Relaxed structures from a DFT study of Li on B's site in Al7BN8 (Cm)

They can include metastable forms and reference structures, such as a clean host or a free molecule. Learned potentials proposed many of the starting structures, and made any amorphous part.

A periodic cell (Al42B5LiN48, charge -2), relaxed in r2SCAN with forces of up to 0.13 eV/Å left:
96
Lattice="9.7657 0 0.0055 4.8829 -9.1373 0.0027 -0.0177 0 -10.5579" pbc="T T T"
Al 4.86 -3.04 -10.551
Al 5 -6.082 -10.534
Al 9.744 -6.098 -10.547
N 12.894 -6.085 -10.534
N 8.011 -3.053 -10.538
Al 9.883 -3.056 -10.53
Al 0.006 0 -10.549
N 3.118 0 -10.532
Al 5 0 -10.537
Al 7.375 -7.595 -9.666
N 10.41 -7.596 -9.673
Al 12.264 -7.584 -9.652
Al 7.38 -1.555 -9.655
Al 2.493 -1.543 -9.669
N 5.526 -1.542 -9.676
N 5.481 -7.626 -9.642
Al 2.483 -4.605 -9.631
N 10.361 -4.601 -9.622
N 5.479 -4.536 -9.626
Al 7.365 -4.533 -9.629
N 10.365 -1.51 -9.639
N 8.045 -7.386 -7.999
N 3.164 -1.753 -8.003
Al 4.906 -7.605 -7.852
Al 9.852 -7.586 -7.884
Al 4.97 -1.552 -7.887
N 12.748 -7.47 -7.807
N 3.018 -4.762 -7.786
Al 4.93 -4.576 -7.844
Al 9.813 -4.562 -7.841
N 7.902 -4.378 -7.782
N 7.864 -1.669 -7.811
Al 9.788 -1.532 -7.848
N 5.367 -9.136 -7.022
N 5.532 -6.087 -6.996
N 10.598 -6.077 -6.999
B 12.211 -6.097 -7.016
Al 7.383 -6.042 -7.002
Al 2.5 -3.097 -7.006
N 5.714 -3.06 -7.002
B 7.326 -3.043 -7.018
N 10.415 -3.05 -6.993
Li 2.513 0.001 -7.016
N 5.507 0 -6.992
Al 7.4 -0.002 -6.97
N 12.759 -6.098 -5.384
N 7.876 -3.041 -5.388
Al 4.886 -6.101 -5.279
Al 9.886 -6.095 -5.258
N 3.124 -3.05 -5.253
Al 5.004 -3.043 -5.26
Al 9.768 -3.037 -5.276
Al 0.092 0.001 -5.263
N 8.006 -6.088 -5.249
Al 4.883 0 -5.226
N 7.965 0 -5.208
N 3.077 -0.001 -5.014
N 5.499 -4.594 -4.359
Al 7.38 -4.589 -4.375
Al 2.497 -4.55 -4.378
N 10.381 -4.543 -4.357
Al 7.381 -1.504 -4.35
N 5.484 -7.586 -4.339
Al 7.38 -7.581 -4.311
N 10.404 -7.608 -4.336
Al 12.263 -7.635 -4.347
Al 2.498 -1.558 -4.313
N 10.368 -1.55 -4.338
N 5.522 -1.528 -4.338
Al 4.957 -7.623 -2.569
Al 9.833 -7.591 -2.577
Al 4.957 -4.562 -2.585
Al 9.84 -4.575 -2.582
Al 4.95 -1.545 -2.579
Al 9.842 -1.514 -2.568
N 12.807 -7.742 -2.497
N 7.917 -7.439 -2.469
N 7.927 -4.673 -2.536
N 3.045 -4.467 -2.54
N 3.034 -1.701 -2.472
N 7.927 -1.398 -2.5
N 10.585 -9.136 -1.741
N 5.702 -6.083 -1.733
B 7.355 -6.081 -1.707
N 10.429 -6.081 -1.709
Al 12.269 -6.09 -1.696
B 2.472 -3.059 -1.709
N 5.545 -3.055 -1.712
N 10.585 -3.053 -1.73
Al 7.384 -3.048 -1.7
N 0.672 0.001 -1.717
Al 2.514 -0.001 -1.71
B 7.347 -0.002 -1.713
N 7.861 -6.054 -0.164
N 2.978 -3.084 -0.167
N 7.893 -0.001 -0.125

A periodic cell (Al42B5LiN48, atomic moments summing to 1.4 μB), relaxed in r2SCAN with forces of up to 0.23 eV/Å left:
96
Lattice="9.7657 0 0.0055 4.8829 -9.1373 0.0027 -0.0177 0 -10.5579" pbc="T T T"
Al 5 -6.079 -10.541
N 12.895 -6.091 -10.534
Al 9.885 -3.056 -10.539
N 8.015 -3.045 -10.538
N 3.12 -0.004 -10.52
Al 5.003 -0.003 -10.538
Al 7.367 -7.6 -9.699
N 10.395 -7.588 -9.667
Al 12.262 -7.589 -9.665
Al 2.489 -1.552 -9.69
Al 7.379 -1.551 -9.666
N 5.519 -1.548 -9.671
N 5.485 -7.63 -9.64
Al 2.489 -4.611 -9.638
N 10.369 -4.596 -9.624
N 5.484 -4.54 -9.626
Al 7.368 -4.522 -9.637
N 10.367 -1.506 -9.641
N 8.041 -7.369 -7.993
N 3.142 -1.75 -7.994
Al 4.894 -7.559 -7.88
Al 9.884 -7.575 -7.882
Al 4.935 -4.576 -7.852
Al 4.973 -1.572 -7.894
Al 9.784 -1.58 -7.878
N 12.748 -7.494 -7.803
N 3.025 -4.776 -7.788
Al 9.827 -4.557 -7.848
N 7.914 -4.37 -7.788
N 7.866 -1.655 -7.804
Li 2.638 -0.035 -7.069
N 5.535 -6.089 -6.991
N 10.598 -6.076 -6.996
B 12.213 -6.092 -6.995
Al 7.375 -5.997 -6.98
Al 2.498 -3.126 -7.001
N 5.717 -3.061 -7.004
N 10.42 -3.05 -6.986
B 7.329 -3.044 -7.002
N 0.452 0.001 -7.013
N 5.46 -0.006 -7.001
Al 7.349 -0.008 -6.977
N 12.753 -6.101 -5.389
N 7.87 -3.038 -5.391
Al 4.879 -6.09 -5.272
N 3.128 -3.051 -5.259
Al 5.008 -3.049 -5.259
Al 9.763 -3.047 -5.271
Al 4.955 -9.136 -5.2
Al 9.8 -9.134 -5.225
N 8.011 -6.085 -5.248
Al 9.892 -6.086 -5.25
N 7.959 -0.001 -5.234
N 7.949 -9.131 -4.996
N 5.5 -4.594 -4.356
Al 7.379 -4.584 -4.363
Al 2.497 -4.55 -4.373
N 10.383 -4.542 -4.353
N 5.483 -7.583 -4.34
N 10.389 -7.615 -4.335
Al 12.259 -7.633 -4.347
Al 7.365 -7.532 -4.281
Al 2.478 -1.604 -4.3
N 10.364 -1.552 -4.34
N 5.504 -1.52 -4.34
Al 7.375 -1.505 -4.347
Al 4.952 -7.621 -2.56
Al 9.845 -7.591 -2.561
Al 4.957 -4.561 -2.581
Al 9.839 -4.574 -2.578
Al 4.961 -1.545 -2.565
Al 9.837 -1.516 -2.559
N 12.804 -7.744 -2.507
N 7.926 -7.451 -2.463
N 7.926 -4.681 -2.53
N 3.043 -4.459 -2.539
N 3.042 -1.682 -2.478
N 7.923 -1.394 -2.508
N 5.555 -9.136 -1.715
N 10.587 -9.135 -1.737
N 5.708 -6.084 -1.734
B 7.352 -6.079 -1.707
N 10.436 -6.078 -1.711
Al 12.273 -6.09 -1.699
B 2.466 -3.068 -1.715
N 5.551 -3.057 -1.713
N 10.591 -3.051 -1.734
Al 7.389 -3.049 -1.7
Al 2.512 -0.002 -1.696
B 7.348 -0.001 -1.722
N 7.869 -6.052 -0.155
N 2.982 -3.086 -0.172
N 7.884 0.001 -0.129
Al 9.77 -6.084 0.001
Al 4.883 -3.049 0
Al 0.015 -0.001 0.001

A periodic cell (Al42B5LiN48, charge +2, atomic moments summing to 1.4 μB), relaxed in r2SCAN with forces of up to 0.15 eV/Å left:
96
Lattice="9.7657 0 0.0055 4.8829 -9.1373 0.0027 -0.0177 0 -10.5579" pbc="T T T"
Al 5.011 -6.083 -10.551
N 7.994 -9.135 -10.523
N 12.907 -6.068 -10.537
Al 4.858 -3.061 -10.533
N 7.989 -3.059 -10.544
Al 4.994 -0.011 -10.531
Al 2.319 -1.505 -9.959
Al 7.379 -1.474 -9.867
N 5.487 -7.652 -9.653
Al 7.386 -7.585 -9.672
N 10.432 -7.608 -9.687
Al 12.274 -7.571 -9.696
N 10.278 -1.534 -9.695
Al 2.454 -4.614 -9.648
N 5.485 -4.551 -9.613
N 10.331 -4.617 -9.618
Al 7.352 -4.541 -9.635
N 5.489 -1.565 -9.64
N 8.106 -7.379 -8.016
Al 9.548 -1.649 -7.983
N 7.745 -1.285 -8.034
Al 4.907 -7.54 -7.924
Al 9.916 -7.548 -7.926
Al 4.937 -4.61 -7.86
Al 9.788 -4.624 -7.852
N 12.789 -7.382 -7.803
N 3.041 -4.658 -7.82
Al 5.833 -1.582 -7.843
N 7.887 -4.415 -7.719
N 1.775 -0.631 -7.495
N 0.618 -0.123 -7.11
N 10.339 -9.133 -6.956
Al 12.252 -8.941 -6.954
N 5.547 -6.122 -6.991
Al 7.393 -6.121 -6.971
N 10.637 -6.069 -6.987
B 12.223 -6.091 -6.963
N 10.314 -3.045 -7.029
Li 8.196 -8.937 -6.887
Al 2.328 -3.295 -6.853
N 5.768 -3.178 -6.919
B 7.248 -3.486 -6.73
N 12.772 -6.08 -5.401
N 7.856 -3.133 -5.38
Al 4.897 -6.111 -5.269
Al 9.743 -3.079 -5.255
N 3.116 -3.035 -5.269
N 8.027 -0.008 -5.268
N 8.024 -6.118 -5.239
Al 9.904 -6.116 -5.24
Al 4.99 -3.063 -5.205
Al 0.126 -0.028 -5.197
Al 4.936 -0.02 -5.129
N 3.116 -0.014 -4.984
N 5.514 -7.609 -4.369
N 10.404 -4.555 -4.369
N 10.373 -1.586 -4.364
Al 7.393 -1.516 -4.361
Al 7.41 -7.591 -4.283
N 10.448 -7.619 -4.327
Al 12.298 -7.633 -4.346
Al 7.367 -4.673 -4.299
Al 2.512 -4.562 -4.331
N 5.489 -4.617 -4.34
Al 2.504 -1.56 -4.285
N 5.547 -1.559 -4.323
Al 4.978 -7.623 -2.583
Al 9.858 -7.594 -2.566
Al 4.962 -4.568 -2.559
Al 9.85 -4.595 -2.588
Al 4.966 -1.556 -2.554
Al 9.842 -1.528 -2.575
N 12.831 -7.731 -2.533
N 7.941 -7.432 -2.459
N 7.941 -4.692 -2.514
N 3.05 -4.443 -2.514
N 3.037 -1.708 -2.458
N 7.938 -1.411 -2.535
B 12.236 -9.105 -1.757
B 2.458 -3.064 -1.759
Al 7.418 -9.111 -1.744
N 5.712 -6.094 -1.736
B 7.365 -6.09 -1.696
N 10.445 -6.084 -1.708
Al 12.278 -6.093 -1.701
N 5.544 -3.064 -1.686
Al 7.38 -3.064 -1.724
N 10.596 -3.063 -1.745
N 0.697 -0.011 -1.746
N 5.7 -0.005 -1.742
N 12.769 -9.084 -0.233
N 7.86 -6.06 -0.153
Al 4.874 -9.112 -0.056
N 2.974 -3.08 -0.095
Al 9.758 -6.114 -0.008
Al 9.858 -3.114 -0.025

A periodic cell (Al42B5LiN48, charge +4), relaxed in r2SCAN with forces of up to 0.24 eV/Å left:
96
Lattice="9.7657 0 0.0055 4.8829 -9.1373 0.0027 -0.0177 0 -10.5579" pbc="T T T"
N 3.118 -0.001 -10.553
Al 5.005 -0.007 -10.525
Al 2.34 -1.552 -10.099
Al 7.269 -7.605 -9.92
Al 12.272 -7.588 -9.785
Al 7.37 -1.572 -9.806
Al 2.473 -4.634 -9.671
Al 7.357 -4.535 -9.667
N 10.346 -1.525 -9.658
N 5.456 -7.64 -9.638
N 10.382 -7.596 -9.638
N 5.492 -4.55 -9.633
N 10.369 -4.607 -9.632
N 5.482 -1.558 -9.64
Al 4.822 -7.6 -7.887
Al 4.961 -4.609 -7.881
Al 9.806 -4.559 -7.89
N 7.732 -1.715 -7.867
Al 9.648 -1.587 -7.942
N 7.839 -7.638 -7.821
Al 10.61 -7.587 -7.834
N 12.631 -7.462 -7.833
N 3.076 -4.791 -7.843
N 7.928 -4.429 -7.806
Al 5.721 -1.577 -7.838
N 7.785 -8.723 -7.416
N 5.53 -6.146 -7.016
B 12.246 -6.072 -6.957
N 10.611 -5.986 -6.958
N 5.72 -3.163 -6.959
N 10.444 -2.989 -7.032
N 0.164 -0.047 -7.025
Al 7.314 -5.892 -6.887
B 7.336 -3.153 -6.949
N 5.636 -0.015 -6.946
Al 7.646 -0.026 -6.892
Al 2.359 -3.551 -6.787
Li 1.888 -0.922 -6.515
N 12.761 -6.078 -5.413
N 7.875 -3.06 -5.418
Al 4.889 -6.106 -5.261
N 8.011 -6.1 -5.256
N 3.119 -3.035 -5.269
Al 9.754 -3.021 -5.253
Al 4.889 -9.112 -5.17
Al 9.882 -6.084 -5.223
Al 5.005 -3.06 -5.234
Al 4.937 -0.004 -5.228
N 3.07 -0.003 -5.144
N 7.938 -0.003 -5.118
N 5.497 -7.587 -4.351
N 5.499 -4.607 -4.361
N 10.4 -4.521 -4.371
N 10.413 -1.531 -4.378
Al 7.376 -7.575 -4.315
N 10.382 -7.607 -4.34
Al 12.232 -7.625 -4.312
Al 2.508 -4.561 -4.302
Al 7.376 -4.601 -4.34
Al 2.527 -1.573 -4.256
N 5.487 -1.537 -4.335
Al 7.343 -1.52 -4.318
Al 4.96 -7.621 -2.575
Al 9.849 -7.593 -2.569
Al 4.979 -4.56 -2.578
Al 9.843 -4.588 -2.587
Al 4.979 -1.547 -2.556
Al 9.846 -1.515 -2.587
N 12.813 -7.741 -2.498
N 7.932 -7.444 -2.494
N 7.931 -4.703 -2.533
N 3.056 -4.443 -2.518
N 3.055 -1.686 -2.459
N 7.935 -1.411 -2.509
Al 7.409 -9.11 -1.787
B 7.344 -6.074 -1.761
B 2.465 -3.096 -1.765
B 7.34 0 -1.755
N 10.588 -9.136 -1.726
N 5.721 -6.091 -1.739
N 10.434 -6.082 -1.707
Al 12.267 -6.093 -1.717
N 5.555 -3.059 -1.702
Al 7.386 -3.066 -1.731
N 10.608 -3.054 -1.749
N 0.69 -0.005 -1.723
N 7.882 -0.01 -0.154
N 7.883 -6.062 -0.133
N 3.006 -3.12 -0.142
Al 14.633 -9.136 -0.031
Al 5.011 -6.066 -0.007
Al 9.775 -6.099 -0.002
N 12.923 -6.083 -0.005
Al 4.898 -3.064 0.003
N 8.036 -3.08 -0.011
Al 9.878 -3.106 -0.021

A periodic cell (Al42B5LiN48, charge -1, atomic moments summing to 0.7 μB), relaxed in r2SCAN with forces of up to 0.15 eV/Å left:
96
Lattice="9.7657 0 0.0055 4.8829 -9.1373 0.0027 -0.0177 0 -10.5579" pbc="T T T"
Al 5.002 -6.079 -10.543
N 12.896 -6.092 -10.535
Al 9.884 -3.06 -10.539
N 8.012 -3.05 -10.538
N 3.117 -0.001 -10.532
Al 4.999 -0.001 -10.538
Al 7.379 -7.593 -9.683
N 10.404 -7.595 -9.668
Al 12.26 -7.59 -9.664
Al 7.375 -1.552 -9.668
Al 2.493 -1.548 -9.689
N 5.518 -1.546 -9.671
N 5.485 -7.631 -9.65
Al 2.484 -4.611 -9.637
N 10.364 -4.601 -9.624
N 5.482 -4.539 -9.627
Al 7.368 -4.532 -9.634
N 10.366 -1.508 -9.644
N 8.019 -7.396 -7.995
N 3.134 -1.747 -7.998
Al 4.907 -7.553 -7.885
Al 9.841 -7.58 -7.889
Al 4.96 -1.559 -7.891
Al 9.782 -1.587 -7.881
N 12.756 -7.493 -7.804
N 3.022 -4.773 -7.788
Al 4.934 -4.572 -7.849
Al 9.817 -4.569 -7.847
N 7.904 -4.369 -7.784
N 7.864 -1.651 -7.808
Li 7.544 -9.133 -7.018
N 5.536 -6.082 -6.991
N 10.599 -6.085 -7.002
B 12.214 -6.098 -7.005
Al 7.386 -6.027 -7
Al 2.499 -3.116 -7.001
N 5.714 -3.055 -7.006
N 10.417 -3.057 -6.989
B 7.33 -3.044 -7.011
N 0.423 -0.002 -7.02
N 5.465 -0.001 -6.994
Al 7.345 -0.004 -6.972
N 12.758 -6.102 -5.388
N 7.874 -3.037 -5.39
Al 4.883 -6.089 -5.274
N 8.008 -6.087 -5.253
Al 9.888 -6.098 -5.257
N 3.124 -3.053 -5.256
Al 9.765 -3.05 -5.271
Al 5.005 -3.041 -5.259
Al 0.098 0 -5.201
Al 4.869 -0.001 -5.221
N 7.976 -0.001 -5.233
N 3.042 -0.001 -5.03
Al 2.499 -4.552 -4.374
N 5.502 -4.589 -4.36
Al 7.382 -4.588 -4.372
N 10.384 -4.549 -4.357
Al 7.378 -1.504 -4.351
N 5.486 -7.577 -4.34
Al 7.381 -7.565 -4.302
N 10.398 -7.619 -4.339
Al 12.262 -7.635 -4.348
Al 2.497 -1.574 -4.305
N 10.369 -1.561 -4.338
N 5.514 -1.518 -4.341
Al 4.956 -7.62 -2.566
Al 9.837 -7.593 -2.572
Al 4.958 -4.56 -2.585
Al 9.84 -4.58 -2.582
Al 4.952 -1.545 -2.574
Al 9.84 -1.519 -2.563
N 12.808 -7.747 -2.505
N 7.921 -7.443 -2.471
N 7.927 -4.674 -2.537
N 3.045 -4.467 -2.54
N 3.036 -1.7 -2.474
N 7.927 -1.395 -2.507
N 5.706 -6.082 -1.737
B 7.358 -6.08 -1.71
N 10.433 -6.083 -1.71
Al 12.271 -6.093 -1.699
B 2.473 -3.063 -1.712
N 5.549 -3.055 -1.713
N 10.588 -3.056 -1.734
Al 7.387 -3.049 -1.702
N 0.675 0 -1.723
Al 2.517 -0.003 -1.712
N 5.703 0 -1.742
B 7.346 -0.003 -1.721
N 7.863 -6.053 -0.165
N 2.98 -3.09 -0.166
N 7.89 -0.003 -0.129
Al 9.763 -6.095 0.005
Al 4.879 -3.046 0.002
Al 0.019 -0.002 -0.004

A periodic cell (Al42B5LiN48, charge +1, atomic moments summing to 0.7 μB), relaxed in r2SCAN with forces of up to 0.17 eV/Å left:
96
Lattice="9.7657 0 0.0055 4.8829 -9.1373 0.0027 -0.0177 0 -10.5579" pbc="T T T"
Al 5 -6.072 -10.554
N 7.984 -9.129 -10.504
N 12.896 -6.045 -10.528
N 7.975 -3.057 -10.549
Al 4.825 -3.042 -10.521
Al 4.98 -0.007 -10.521
Al 7.397 -1.462 -9.858
N 5.496 -7.648 -9.689
Al 7.39 -7.568 -9.691
N 10.431 -7.606 -9.671
Al 12.28 -7.558 -9.682
N 10.195 -1.521 -9.731
Al 2.284 -1.424 -9.708
Al 2.449 -4.58 -9.625
N 10.324 -4.611 -9.615
N 5.469 -4.543 -9.608
Al 7.34 -4.53 -9.635
N 5.499 -1.557 -9.64
N 8.083 -7.367 -8.021
Al 9.564 -1.651 -7.98
N 7.764 -1.273 -8.027
Al 4.998 -7.627 -7.936
Al 9.885 -7.57 -7.911
Al 4.897 -4.617 -7.854
N 12.839 -7.377 -7.81
N 3.001 -4.584 -7.78
Al 9.795 -4.637 -7.845
Al 5.85 -1.569 -7.846
N 7.876 -4.417 -7.728
N 2.016 -1.125 -7.694
N 0.88 -0.271 -7.18
N 10.363 -9.128 -6.951
Al 12.275 -8.927 -6.963
N 5.545 -6.144 -7.004
Al 7.389 -6.105 -6.973
N 10.641 -6.091 -6.993
B 12.234 -6.036 -6.965
N 10.253 -3.079 -7.014
N 5.761 -3.178 -6.926
Al 2.32 -3.015 -6.907
Li 7.901 -8.886 -6.846
B 7.242 -3.483 -6.733
N 12.777 -6.076 -5.4
N 7.849 -3.135 -5.373
Al 4.894 -6.121 -5.281
Al 9.741 -3.103 -5.251
N 3.11 -3.02 -5.26
Al 0.243 -0.08 -5.271
N 8.094 -0.012 -5.292
N 8.025 -6.118 -5.237
Al 9.916 -6.126 -5.245
Al 4.977 -3.061 -5.211
Al 4.913 -0.022 -5.155
N 3.1 -0.016 -4.948
N 5.522 -7.624 -4.394
Al 12.322 -7.639 -4.362
N 10.396 -4.574 -4.357
Al 2.505 -4.545 -4.357
N 10.381 -1.619 -4.35
Al 7.411 -1.508 -4.376
Al 7.411 -7.585 -4.264
N 10.46 -7.636 -4.335
Al 7.36 -4.668 -4.299
N 5.481 -4.622 -4.342
Al 2.508 -1.573 -4.251
N 5.554 -1.551 -4.332
Al 4.972 -7.626 -2.606
Al 9.857 -7.596 -2.571
Al 4.945 -4.565 -2.558
Al 9.848 -4.595 -2.582
Al 4.966 -1.551 -2.558
Al 9.835 -1.529 -2.576
N 12.825 -7.724 -2.538
N 7.932 -4.69 -2.516
N 3.039 -4.432 -2.511
N 7.928 -1.406 -2.535
N 7.937 -7.437 -2.447
N 3.042 -1.705 -2.439
B 12.225 -9.095 -1.755
N 0.688 -0.005 -1.767
Al 7.41 -9.131 -1.707
N 5.707 -6.094 -1.747
B 7.364 -6.087 -1.695
N 10.442 -6.088 -1.706
Al 12.276 -6.081 -1.699
N 5.529 -3.061 -1.681
Al 7.367 -3.063 -1.721
N 10.588 -3.063 -1.745
B 2.447 -3.033 -1.708
N 5.692 -0.002 -1.739
N 12.758 -9.066 -0.239
N 7.861 -6.043 -0.156
Al 14.629 -9.108 -0.075
Al 9.762 -6.109 0
Al 9.855 -3.105 -0.027
N 2.937 -3.013 -0.037

A periodic cell (Al42B5LiN48, charge +3, atomic moments summing to 0.7 μB), relaxed in r2SCAN with forces of up to 0.50 eV/Å left:
96
Lattice="9.7657 0 0.0055 4.8829 -9.1373 0.0027 -0.0177 0 -10.5579" pbc="T T T"
N 7.996 -9.135 -10.545
N 12.894 -6.08 -10.534
Al 4.869 -3.065 -10.536
N 7.996 -3.051 -10.534
Al 4.989 -0.013 -10.532
Al 2.332 -1.523 -10.055
Al 7.384 -1.468 -9.863
N 5.458 -7.634 -9.661
Al 7.345 -7.611 -9.706
N 10.377 -7.603 -9.657
Al 12.231 -7.574 -9.704
Al 2.455 -4.619 -9.66
N 10.315 -1.522 -9.692
N 5.485 -4.55 -9.607
N 10.338 -4.609 -9.616
Al 7.351 -4.536 -9.638
N 5.491 -1.566 -9.63
N 7.989 -7.554 -7.957
Al 4.812 -7.461 -7.966
Al 9.596 -1.622 -7.999
N 7.795 -1.28 -8.03
Al 9.893 -7.598 -7.889
Al 4.936 -4.599 -7.859
Al 9.795 -4.596 -7.859
N 12.726 -7.382 -7.81
N 3.034 -4.701 -7.826
Al 5.878 -1.595 -7.843
N 7.897 -4.469 -7.724
N 1.807 -0.157 -7.586
N 5.523 -9.105 -7.116
N 5.528 -6.12 -6.995
N 10.588 -6.071 -6.993
B 12.2 -6.097 -6.982
N 10.365 -2.997 -7.038
Al 12.263 -8.954 -6.946
Al 7.364 -6.153 -6.943
N 5.789 -3.189 -6.919
Li 3.464 -0.094 -6.873
N 5.473 -0.023 -6.936
Al 2.347 -3.378 -6.819
B 7.262 -3.514 -6.722
N 12.762 -6.083 -5.412
N 7.879 -3.139 -5.385
Al 4.89 -6.103 -5.264
Al 9.76 -3.064 -5.255
N 3.137 -3.038 -5.263
N 8.042 -0.004 -5.265
N 8.021 -6.121 -5.235
Al 9.897 -6.111 -5.231
Al 5.011 -3.059 -5.2
Al 0.134 -0.001 -5.164
Al 4.959 -0.014 -5.089
N 3.135 -0.021 -4.977
N 5.521 -7.589 -4.357
N 10.407 -4.546 -4.372
N 10.383 -1.572 -4.368
Al 7.415 -1.52 -4.354
Al 7.417 -7.596 -4.283
N 10.457 -7.606 -4.318
Al 12.304 -7.628 -4.338
Al 7.371 -4.674 -4.29
Al 2.514 -4.57 -4.324
N 5.494 -4.615 -4.337
Al 2.512 -1.563 -4.283
N 5.572 -1.561 -4.315
Al 4.978 -7.614 -2.573
Al 9.858 -7.59 -2.558
Al 4.968 -4.564 -2.557
Al 9.853 -4.591 -2.584
Al 4.975 -1.558 -2.552
Al 9.851 -1.525 -2.573
N 12.833 -7.731 -2.529
N 7.942 -7.428 -2.458
N 7.943 -4.698 -2.504
N 3.053 -4.447 -2.518
N 3.046 -1.715 -2.462
N 7.947 -1.409 -2.527
Al 7.42 -9.111 -1.767
B 12.235 -9.104 -1.759
B 2.471 -3.081 -1.759
N 5.72 -6.087 -1.735
B 7.362 -6.09 -1.696
N 10.447 -6.082 -1.702
Al 12.28 -6.096 -1.701
N 5.556 -3.062 -1.684
Al 7.391 -3.063 -1.72
N 10.602 -3.062 -1.745
N 0.698 -0.007 -1.745
N 5.703 -0.003 -1.739
N 12.757 -9.081 -0.227
Al 4.865 -9.102 -0.06
N 7.86 -6.066 -0.12
N 2.99 -3.104 -0.122
Al 5.015 -6.07 -0.006
Al 9.753 -6.103 -0.008
Al 9.863 -3.11 -0.025

A periodic cell (Al42B5LiN48, charge +4), relaxed in r2SCAN with forces of up to 0.52 eV/Å left:
96
Lattice="9.7657 0 0.0055 4.8829 -9.1373 0.0027 -0.0177 0 -10.5579" pbc="T T T"
Al 5.018 -6.078 -10.552
N 12.917 -6.087 -10.542
Al 4.887 -3.072 -10.545
N 8.015 -3.049 -10.538
N 3.128 -0.002 -10.542
Al 5.009 -0.009 -10.536
Al 2.355 -1.551 -10.124
Al 7.396 -1.466 -9.875
Al 7.378 -7.608 -9.689
N 10.409 -7.599 -9.675
Al 12.255 -7.579 -9.714
Al 2.47 -4.629 -9.667
N 10.368 -1.517 -9.656
N 5.486 -7.654 -9.623
N 5.5 -4.552 -9.608
N 10.348 -4.613 -9.614
Al 7.365 -4.539 -9.645
N 5.506 -1.569 -9.637
N 8.068 -7.503 -7.972
Al 4.825 -7.432 -7.953
Al 9.611 -1.659 -7.998
N 7.834 -1.262 -8.039
Al 9.944 -7.543 -7.909
Al 4.95 -4.592 -7.862
Al 9.796 -4.596 -7.858
Al 5.921 -1.606 -7.86
N 12.746 -7.38 -7.804
N 3.053 -4.703 -7.834
N 7.903 -4.446 -7.723
Li 3.601 -0.168 -7.275
Al 12.274 -8.949 -6.955
N 5.545 -6.114 -6.981
Al 7.389 -6.142 -6.965
B 12.212 -6.088 -6.969
N 10.615 -6.049 -6.983
N 10.362 -3.004 -7.02
N 1.874 -0.162 -6.976
N 5.503 -0.015 -6.993
N 5.559 -9.11 -6.907
N 5.789 -3.181 -6.92
Al 2.34 -3.401 -6.825
B 7.258 -3.513 -6.715
N 12.752 -6.088 -5.405
N 7.855 -3.128 -5.374
Al 4.88 -6.099 -5.257
N 3.114 -3.042 -5.269
N 8.007 -6.112 -5.244
Al 9.877 -6.097 -5.236
Al 4.985 -3.067 -5.208
Al 9.738 -3.062 -5.243
N 3.02 -0.023 -5.181
Al 4.927 -0.01 -5.205
N 7.962 -0.003 -5.243
Al 4.883 -9.135 -5.024
N 10.395 -4.543 -4.368
N 5.498 -7.587 -4.337
Al 7.381 -7.57 -4.308
N 10.38 -7.629 -4.345
Al 12.239 -7.621 -4.336
Al 7.357 -4.67 -4.292
Al 2.502 -4.572 -4.322
N 5.482 -4.611 -4.335
Al 2.472 -1.584 -4.301
N 10.356 -1.57 -4.346
N 5.491 -1.534 -4.343
Al 7.348 -1.524 -4.349
Al 9.851 -7.599 -2.56
Al 4.963 -4.563 -2.555
Al 9.846 -4.595 -2.581
Al 4.964 -1.546 -2.554
N 12.813 -7.732 -2.541
Al 4.96 -7.608 -2.548
N 7.939 -7.455 -2.496
N 7.937 -4.708 -2.506
N 3.048 -4.443 -2.526
N 3.038 -1.679 -2.489
Al 9.834 -1.533 -2.548
N 7.928 -1.414 -2.537
Al 7.412 -9.098 -1.758
B 12.232 -9.106 -1.763
B 2.468 -3.101 -1.772
N 5.721 -6.091 -1.729
B 7.358 -6.081 -1.705
N 10.446 -6.087 -1.714
Al 12.278 -6.094 -1.702
N 5.555 -3.055 -1.698
Al 7.388 -3.07 -1.721
N 10.604 -3.062 -1.736
N 0.69 -0.007 -1.727
N 5.711 -0.004 -1.742
N 12.776 -9.084 -0.232
N 3.009 -3.127 -0.159
N 7.867 -6.075 -0.139
Al 4.881 -9.108 -0.034
Al 9.763 -6.107 -0.016
Al 9.878 -3.112 -0.012
